Computed values

HgInAl (F-43m) by SevenNet-0 (machine-learned potential) => single-crystal elastic constant C11 37.19 GPa, single-crystal elastic constant C12 44.86 GPa, single-crystal elastic constant C44 0.49 GPa
ordered InP0.4Sb0.6 (R3m) by PBEsol => average volume per atom 31 Å^3/atom
TiNbO4 (Cmmm) by PET-OMat-S (machine-learned potential) => lowest zone-centre optic mode frequency (negative when imaginary) 81.39 1/cm
c-silicon by PBE => length of lattice vector a 5.469 Å, density ρ 2.280 g/cm^3, mean nearest-neighbour (NN) spacing 2.368 Å, smallest separation between any silicon atom and another atom 2.368 Å; vs measured: a = 5.431 Å (diamond cubic, 300 K), density = 2.33 g/cm³ (bulk)
Ca2Mn2N (P4/mmm), -1% biaxial strain in the (001) plane by PBE (remark: doubtful: differences from other cells or methods may come from unequal k-meshes, smearings or other settings) => largest atomic spin magnetic moment 3.239 μ_B
L10 AgAu (P4/mmm), +1.5% uniaxial strain along [100] by EAM (force field) (remark: without LO-TO splitting) => highest phonon wavenumber at q = 0 (without LO–TO splitting) 157 1/cm
Zn3HgS2Se2 (P3m1) by r2SCAN => average volume per atom 23 Å^3/atom
NbMg14Na (P-6m2), -1.5% biaxial strain in the (11-20) plane by PBEsol => lattice parameter c 10.00 Å, density ρ 2.162 g/cm^3, mean nearest-neighbour (NN) spacing 3.042 Å, minimum first-shell distance around Nb 2.982 Å, maximum first-shell Nb–neighbour separation r_max 3.238 Å, ε⊥ (normal to the (11-20) plane) 2.121 %